{"compound": "tetragonal Ni8Ru", "space_group": "I4/mmm", "method": "r2SCAN meta-GGA", "B0 [GPa]": 221}
{"compound": "Mg2Zr3N5", "space_group": "C2/m", "system": "(10-3) surface", "method": "r2SCAN meta-GGA", "surface energy per unit area [J m-2]": 1.4}
{"compound": "orthorhombic YPd4Cu6Au2", "space_group": "Immm", "system": "(001) surface plane", "method": "RPBE", "adsorption energy of intact CO2 (RPBE) [eV]": -0.54}
{"compound": "trigonal CuIr2O6", "space_group": "P321", "system": "(11-21) surface plane", "method": "r2SCAN meta-GGA", "surface energy per unit area [J m-2]": 1.5}
{"compound": "Cu3Mo2O9", "space_group": "Pnma", "method": "r2SCAN meta-GGA", "shear modulus G [GPa]": 29, "E-modulus [GPa]": 75}
{"compound": "rhombohedral KBaBi(BO3)2", "space_group": "R-3m", "method": "r²SCAN+rVV10", "D_calc [g/cm3]": 5.30, "E_coh per atom [eV per atom]": 5.62}
{"compound": "orthorhombic Na2Ni2Mo3O12", "space_group": "P212121", "method": "r²SCAN+U", "calculated minimum vertical gap between the valence and conduction bands [eV]": 3.44}
{"compound": "triclinic Cr2HfO8", "space_group": "P-1", "method": "r²SCAN+rVV10", "magnetic moment per atom [μ_B/atom]": 0.0}
{"compound": "Zr21Si6C6N22", "space_group": "P-3m1", "system": "compare: mixture", "method": "PBEsol against the same mixture relaxed again", "energy above the competing phase assemblage at the GGA-PBEsol level [meV atom⁻¹]": 19}
{"compound": "AlSi4C4N", "space_group": "Pmn21", "method": "r2SCAN meta-GGA", "B0 [GPa]": 224}
{"compound": "Sr4Ta2O9", "space_group": "P-3c1", "method": "HSE06 hybrid DFT", "calculated minimum vertical gap between the valence and conduction bands [eV]": 5.79, "D_calc [g/cm3]": 6.21, "energy relative to competing phases [meV atom⁻¹]": 34}
{"compound": "rhombohedral PtTe6", "space_group": "R-3", "system": "(10-11) surface plane", "method": "r²SCAN+rVV10", "vacuum work function [eV]": 4.8}
{"compound": "monoclinic BiTeO4", "space_group": "Cc", "method": "r2SCAN meta-GGA", "clamped-ion permittivity ε∞ computed with the r2SCAN functional": 5.27}
{"compound": "tetragonal ZrInAl2", "space_group": "P4/mmm", "system": "(212) surface plane", "method": "r2SCAN meta-GGA", "surface energy per unit area [J m-2]": 1.0}
{"compound": "Mg12Cd5Zn12GeSe30", "space_group": "Cm", "method": "HSEsol", "calculated electronic band gap Eg with SOC included [eV]": 1.50, "D_calc [g/cm3]": 4.54, "energy relative to competing phases [meV atom⁻¹]": 41}
{"compound": "monoclinic Ba3Pd2", "space_group": "C2/m", "system": "(10-1) surface plane", "method": "r2SCAN meta-GGA", "surface energy per unit area [J m-2]": 0.3}
{"compound": "cubic ScFe", "space_group": "Pm-3m", "method": "r2SCAN meta-GGA", "atomic volume [Å^3/atom]": 17}
{"compound": "monoclinic K2ZrO3 (potassium zirconate)", "space_group": "C2/m", "method": "r2SCAN meta-GGA", "magnetic moment per atom [μ_B/atom]": 0.0}
{"compound": "tetragonal Cu3Te3I", "space_group": "P-421m", "system": "no spin", "method": "r²SCAN+rVV10", "D_calc [g/cm3]": 6.36, "E_coh per atom [eV per atom]": 3.07, "density of states at the Fermi level [per eV per atom]": 0.485}
{"compound": "K3Fe2Co10As36", "space_group": "P-3", "method": "GGA-PBEsol", "D_calc [g/cm3]": 6.98, "energy relative to competing phases [meV atom⁻¹]": -10, "density of states at the Fermi level [per eV per atom]": 0.24}
{"compound": "Ag2PbSe3", "space_group": "Cc", "method": "r2SCAN meta-GGA", "magnetic moment per atom [μ_B/atom]": 0.0}
{"compound": "Nd2Cu(SO4)2(TeO3)2", "space_group": "P-1", "method": "r²SCAN+U", "shear modulus G [GPa]": 30, "E-modulus [GPa]": 75}
{"compound": "Ca3P2", "space_group": "Ia-3", "method": "r2SCAN meta-GGA", "shear modulus G [GPa]": 19, "E-modulus [GPa]": 50}
{"compound": "rhombohedral Pd3Te2", "space_group": "R32", "system": "(21-31) surface plane", "method": "r2SCAN meta-GGA", "surface energy per unit area [J m-2]": 0.7}
{"compound": "hexagonal WTeSe", "space_group": "P63mc", "method": "r²SCAN+rVV10", "D_calc [g/cm3]": 9.37, "energy relative to competing phases [meV atom⁻¹]": 45, "E_coh per atom [eV per atom]": 4.83}
{"compound": "monoclinic MgCo4ZnB4", "space_group": "P2/c", "method": "r2SCAN meta-GGA", "magnetic moment per atom [μ_B/atom]": 0.0}
{"compound": "rhombohedral Na9Ag3BiNb3O16", "space_group": "R3m", "method": "r²SCANh", "calculated energy gap [eV]": 1.4}
{"compound": "tetragonal CaNdRu2Al2B", "space_group": "I4mm", "method": "r2SCAN meta-GGA", "formation energy per atom [eV per atom]": -0.5}
{"compound": "monoclinic KTaW2Te3", "space_group": "P21/m", "system": "(10-1) surface plane", "method": "r²SCAN+rVV10", "vacuum work function [eV]": 4.0}
{"compound": "TlYO3", "space_group": "Ibca", "system": "neutral O vacancy", "method": "HSE06 hybrid DFT", "change in net spin moment caused by a single vacancy [μB]": 0.00}
{"compound": "monoclinic CsRbPdTeO5", "space_group": "P21/m", "method": "r2SCAN meta-GGA", "calculated minimum vertical gap between the valence and conduction bands [eV]": 1.99}
{"compound": "tetragonal V7Ir", "space_group": "I4/mmm", "method": "r2SCAN meta-GGA", "atomic volume [Å^3/atom]": 13}